DFT results

rev-vdW-DF2//r2SCAN+rVV10 gives the reaction [C2H2N3]H* + HfCl4 → [C2H2N3]HfCl3* + HCl at a full inhibitor layer of 1,2,4-triazole (bound by triazole → C2H3N3*; 3.8 per nm²) on bare ruthenium(0001) (1.57 nm² of surface per supercell) (remark: not checked against measurements; from a constrained structure, not a true saddle; the true top may be higher) a transition-state energy (relative to the separated reactants) of -0.57 eV and an activation barrier (from the adsorbed state) of 1.59 eV.
r2SCAN+rVV10 predicts that the reaction Si-C + HF → Si-F + H-C of one molecule with one Si-C bond in amorphous SiBCN (hydrogen content 8 at.%, cell composition Si28B24N54C8H10) (lowest located in a site search for this bond type) (remark: barely checked against measurements; the glass is a bond-switching model; this glass's gap and easiest reactions may be those of defects; probably about 0.2 eV too low, to judge by coupled cluster on molecules; the molecule may have easier ways to react; the attacked bond doesn't fully break) has a transition-state energy (relative to the free gas and the empty glass) of -0.59 eV.
r2SCAN on r2SCAN+rVV10 geometries predicts that the reaction Ge-O + HF → Ge-F + H-O of one molecule with one Ge-O bond in non-crystalline GeO2 (at one 1.76 Å bond picked as typical, with the attacked Ge bonded to O at 1.74, O at 1.76, O at 1.76 and O at 1.77 Å, and the leaving O to 2 Ge at an angle of 126° to the bond) (remark: barely checked against measurements; a learned potential made the glass; probably about 0.2 eV too low, to judge by coupled cluster on molecules; the attacked bond doesn't fully break) has a transition-state energy (relative to the free gas and the empty glass) of 0.52 eV and an activation barrier (from the molecule's lowest state beside the bond) of 0.84 eV.
HSE06-D3(BJ)//r2SCAN+rVV10 predicts that the reaction O-H* + HfCp(NMe2)3 → O-Hf(C5H5)(NMe2)2* + HNMe2 (HfCp(NMe2)3 = (cyclopentadienyl)tris(dimethylamido)hafnium) at a full inhibitor layer of trimethoxy(phenyl)silane (bound by SiPh(OMe)3 + H* → SiC8H11O2* + CH4O; 2.1 per nm²), less one molecule per cell, on amorphous SiO2 with 4.1 OH/nm² (1.45 nm² of surface per supercell) (remark: not checked against measurements; one patch of a glass that a learned potential made; the reference layer relaxed to a lower form; the slab has a lower form) has a transition-state energy (relative to the separated reactants) of -0.84 eV, an activation barrier (from the adsorbed state) of 0.37 eV, a shift of the transition-state energy by the inhibitor (inhibited less uninhibited surface, each at its best site) of 0.82 eV, a reaction energy (from the separated reactants to the adsorbed products) of -1.64 eV and a reaction energy (from the separated reactants to the separated products) of -1.53 eV.
rev-vdW-DF2 on r2SCAN+rVV10 geometries gives the reaction B-O + H2O → B-OH + H-O of one molecule with one B-O bond in amorphous Si30B8O72 (borosilicate glass, 4 B : 15 Si) (one typical scissile bond of 1.37 Å, first coordination shell of the attacked B: 3 O, of the leaving O: 1 B and 1 Si subtending 130°) (remark: barely checked against measurements; the glass is a bond-switching model; probably about 0.2 eV too low, to judge by coupled cluster on molecules) a transition-state energy (relative to the free gas and the empty glass) of 0.88 eV.
rev-vdW-DF2//r2SCAN+rVV10 predicts that the reaction O-H* + Hf(NEtMe)4 → O-Hf(NEtMe)3* + HNEtMe (Hf(NEtMe)4 = tetrakis(ethylmethylamido)hafnium) at a full inhibitor layer of acetylacetone (enol) (bound by Hacac + OH* → C5H7O2* + H2O; 3.3 per nm²) on amorphous HfO2 with 6.7 OH per nm² (1.19 nm² cell) (remark: not checked against measurements; a surface atom is drawn up, over an unknown barrier; an unconfirmed saddle; one patch of a glass that a learned potential made) has a transition-state energy (relative to the separated reactants) of 1.39 eV and a shift of the transition-state energy by the inhibitor (inhibited less uninhibited surface, each at its best site) of 3.15 eV.
PBE0-D3(BJ) on r2SCAN+rVV10 geometries predicts that the reaction Si-O + HCl → Si-Cl + H-O of one molecule with one Si-O bond in OSG (SiCOH) with one methyl group per Si atom (modeled as Si22C22O33H66) (at one 1.65 Å bond selected for a low product energy, attacked Si coordinated by 3 O and 1 C, leaving O by 2 Si, Si–O–Si angle 128°) (remark: barely checked against measurements; the glass is a bond-switching model; probably about 0.2 eV too low, to judge by coupled cluster on molecules) has a transition-state energy (relative to the free gas and the empty glass) of 1.08 eV and an activation barrier (from the molecule's lowest state beside the bond) of 1.27 eV.
r2SCAN+rVV10 predicts that the reaction [C5H7O2]* + Mo(NtBu)2(NMe2)2 → NMe2* + [C5H7O2]Mo(NtBu)2(NMe2) (Mo(NtBu)2(NMe2)2 = bis(tert-butylimido)bis(dimethylamido)molybdenum) at a full inhibitor layer of acetylacetone (enol) (bound by Hacac + NH2* → C5H7O2* + NH3; 3.4 per nm²), less one molecule per cell, on a-Si3N4 with an areal density of 4.3 per nm² for NH2 and 4.3 per nm² for NH (1.16 nm² of surface per supercell) (remark: not checked against measurements; from a constrained structure, not a true saddle; its edge-sharing tetrahedra may be unusually reactive; one patch of a glass that a learned potential made; the slab has a lower form) has a transition-state energy (relative to the separated reactants) of 3.56 eV.
r2SCAN+rVV10 predicts that the reaction Mo(CO)6 → Mo(CO)5* + CO* at a full inhibitor layer of ethanethiol (bound by EtSH → C2H5S* + ½ H2; 6.1 per nm²) on bare tungsten(110) (1.48 nm² of surface per supercell) (remark: not checked against measurements; the inhibitors move aside, over an unknown barrier) has a transition-state energy (relative to the separated reactants) of 2.00 eV, an activation barrier (from the adsorbed state) of 2.36 eV, a shift of the transition-state energy by the inhibitor (inhibited less uninhibited surface, each at its best site) of 7.60 eV and a reaction energy (from the separated reactants to the adsorbed products) of -0.01 eV.
optB88-vdW//r2SCAN+rVV10 predicts that the reaction O-H* + Ru(EtCp)2 → O-Ru(EtCp)* + EtCpH (Ru(EtCp)2 = bis(ethylcyclopentadienyl)ruthenium) at a full inhibitor layer of acetic acid (bound by AcOH + OH* → C2H3O2* + H2O; 5.4 per nm²), less one molecule per cell, on amorphous Al2O3 with 7.2 OH/nm² (1.11 nm² of surface per supercell) (remark: not checked against measurements; from a constrained structure, not a true saddle; one patch of a glass that a learned potential made; the reference layer relaxed to a lower form; the slab has a lower form) has a transition-state energy (relative to the separated reactants) of 1.35 eV, an activation barrier (from the adsorbed state) of 2.51 eV and a shift of the transition-state energy by the inhibitor (inhibited less uninhibited surface, each at its best site) of 0.81 eV.
rev-vdW-DF2 on r2SCAN+rVV10 geometries gives the reaction Si-O + HBr → Si-Br + H-O of one molecule with one Si-O bond in organosilicate glass (SiCOH) with CH3/Si = 2/3 (Si27C18O45H54 model) (a single typical 1.62 Å bond between the attacked Si (bound to 4 O) and the leaving O (bound to 2 Si, bond angle 139°)) (remark: barely checked against measurements; the glass is a bond-switching model; probably about 0.2 eV too low, to judge by coupled cluster on molecules) a transition-state energy (relative to the free gas and the empty glass) of 1.17 eV and an activation barrier (from the molecule's lowest state beside the bond) of 1.54 eV.
r2SCAN+rVV10 gives the reaction Ru(EtCp)(dmpd) → Ru(dmpd)* + EtCp* (Ru(EtCp)(dmpd) = (2,4-dimethylpentadienyl)(ethylcyclopentadienyl)ruthenium) at a full inhibitor layer of aniline (bound by aniline → C6H6N* + ½ H2; 4.5 per nm²) on clean TiN (100) facet (1.78 nm² of surface per supercell) (remark: not checked against measurements; a structure isn't fully relaxed; a surface atom is drawn up, over an unknown barrier; from a constrained structure, not a true saddle; its electronic state is in doubt) a transition-state energy (relative to the separated reactants) of 5.00 eV, an activation barrier (from the adsorbed state) of 5.55 eV and a shift of the transition-state energy by the inhibitor (inhibited less uninhibited surface, each at its best site) of 4.73 eV.